Simulation summary

- double perovskite strontium magnesium tungstate (space group I4/m): r2SCAN meta-GGA optical permittivity ε_opt 4.05, lowest zone-centre optical mode frequency 25 cm⁻¹, highest zone-centre phonon wavenumber with the longitudinal-optical (LO) correction 853 cm⁻¹, mean infrared-active phonon frequency 179 cm⁻¹
- diboron trioxide (space group Fdd2): r2SCAN meta-GGA optical permittivity ε_opt 2.44, lowest zone-centre optical mode frequency 50 cm⁻¹, highest zone-centre phonon wavenumber with the longitudinal-optical (LO) correction 1627 cm⁻¹
- Tl2SeO3 (space group Cm): r2SCAN meta-GGA optical permittivity ε_opt 4.61
- ordered Zr0.5Ti0.5O2 (space group Pnc2): GGA-PBEsol optical permittivity ε_opt 6.03, lowest zone-centre optical mode frequency 103 cm⁻¹, highest zone-centre phonon wavenumber with the longitudinal-optical (LO) correction 806 cm⁻¹, mean infrared-active phonon frequency 161 cm⁻¹
- NaBaLuF6 (space group P312): r2SCAN meta-GGA optical permittivity ε_opt 2.02, lowest zone-centre optical mode frequency 54 cm⁻¹, highest zone-centre phonon wavenumber with the longitudinal-optical (LO) correction 483 cm⁻¹
- AlVBPO8 (space group P2): r2SCAN meta-GGA optical permittivity ε_opt 2.70, lowest zone-centre optical mode frequency 29 cm⁻¹, highest zone-centre phonon wavenumber with the longitudinal-optical (LO) correction 1217 cm⁻¹
- Na2MgGeS4 (space group Pc): r2SCAN meta-GGA optical permittivity ε_opt 4.25
- CuScOS (space group P4/nmm): r2SCAN meta-GGA optical permittivity ε_opt 7.75, lowest optic-mode frequency ω_opt,min 31 cm⁻¹, highest zone-centre phonon wavenumber with the longitudinal-optical (LO) correction 635 cm⁻¹
- scandium oxide fluoride (space group Imma): r2SCAN meta-GGA optical permittivity ε_opt 3.04, lowest optic-mode frequency ω_opt,min 67 cm⁻¹, highest zone-centre phonon wavenumber with the longitudinal-optical (LO) correction 822 cm⁻¹, refractive index for light polarised along the slowest principal axis 1.94, max. principal BEC of Sc 4.70 e
- RbB2F7 (space group P1): r2SCAN meta-GGA optical permittivity ε_opt 1.79
- Tl3SrCl5 (space group Cm): r2SCAN meta-GGA optical permittivity ε_opt 3.99
- AgPbMgF5 (space group P-1): r2SCAN meta-GGA optical permittivity ε_opt 3.07, lowest zone-centre optical mode frequency 23 cm⁻¹, highest zone-centre phonon wavenumber with the longitudinal-optical (LO) correction 543 cm⁻¹
- sodium metaniobate (space group R3m): r2SCAN meta-GGA optical permittivity ε_opt 4.74, lowest zone-centre optical mode frequency 92 cm⁻¹, highest zone-centre phonon wavenumber with the longitudinal-optical (LO) correction 882 cm⁻¹, mean infrared-active phonon frequency 118 cm⁻¹
- AgBiO2 (space group R-3m): r2SCAN meta-GGA optical permittivity ε_opt 5.99, lowest optic-mode frequency ω_opt,min 5 cm⁻¹, highest zone-centre phonon wavenumber with the longitudinal-optical (LO) correction 582 cm⁻¹
- Sr2CdO2Cl2 (space group C2/m): r2SCAN meta-GGA optical permittivity ε_opt 3.27, lowest zone-centre optical mode frequency 65 cm⁻¹, highest zone-centre phonon wavenumber with the longitudinal-optical (LO) correction 640 cm⁻¹
- BaGa2Se4 (space group Cccm): r2SCAN meta-GGA optical permittivity ε_opt 5.50
- Cs3AgO (space group P63/mmc): r2SCAN meta-GGA optical permittivity ε_opt 4.76, lowest optic-mode frequency ω_opt,min 23 cm⁻¹, highest zone-centre phonon wavenumber with the longitudinal-optical (LO) correction 312 cm⁻¹, ν(Ag) for oscillation in unison with its own images 35 cm⁻¹
- RbKSe3 (space group Cmc2_1): r2SCAN meta-GGA optical permittivity ε_opt 5.28
- NaAgY2S4 (space group P2/m): r2SCAN meta-GGA optical permittivity ε_opt 5.72, lowest optic-mode frequency ω_opt,min 20 cm⁻¹, highest zone-centre phonon wavenumber with the longitudinal-optical (LO) correction 322 cm⁻¹, partial-Hessian vibrational wavenumber of Ag (other atoms frozen) 37 cm⁻¹
- lithium bisulfide (space group Cc): r2SCAN meta-GGA optical permittivity ε_opt 2.99, lowest zone-centre optical mode frequency 133 cm⁻¹, highest zone-centre phonon wavenumber with the longitudinal-optical (LO) correction 2648 cm⁻¹, mean infrared-active phonon frequency 300 cm⁻¹
- WSI (space group F-43m): r2SCAN meta-GGA optical permittivity ε_opt 8.16, lowest zone-centre optical mode frequency 87 cm⁻¹, highest zone-centre phonon wavenumber with the longitudinal-optical (LO) correction 435 cm⁻¹, inverse effective dielectric constant (1/ε∞ − 1/ε_0) 0.0038
- MgTiO(PO4)F (space group P2_12_12_1): r2SCAN meta-GGA optical permittivity ε_opt 3.60, lowest zone-centre optical mode frequency 100 cm⁻¹, highest zone-centre phonon wavenumber with the longitudinal-optical (LO) correction 1114 cm⁻¹, lowest IR-active phonon frequency 125 cm⁻¹, birefringence Δn at zero frequency 1.78
- LiAuS2 (space group C2/m): r2SCAN meta-GGA optical permittivity ε_opt 10.02, lowest zone-centre optical mode frequency 60 cm⁻¹, highest zone-centre phonon wavenumber with the longitudinal-optical (LO) correction 411 cm⁻¹
- ordered In0.5Ga1.5O3 (space group Cm): r2SCAN meta-GGA optical permittivity ε_opt 3.85